compound; space group; case; functional; remark; calculated band gap [eV]
ordered Cd0.2Zn0.8S0.4Se0.6; #44; (100) biaxial strain, ε_∥ = -3%, ε_⊥ = 0; TM; -; 1.55
ordered Cd0.25Mg0.75S0.75Se0.25; #25; -; HSE; -; 3.45
fluorite-type PtSn2; -; -; r²SCAN; -; 0.00
Ag2Br6W; #148; -; SCAN+rVV10; doubtful: a missing or small moment may come from starting with too little spin, or none; 0.00